Computed values

an antiparallel bilayer of MgI2 sliding from AbC AcB to AbC BaC stacking, sites lettered from the bottom, anions in capitals; r2SCAN+rVV10 (remark: not checked against measurements); monolayer (1L) 2D stiffness C11 34.4 N/m; monolayer (1L) 2D stiffness C12 9.2 N/m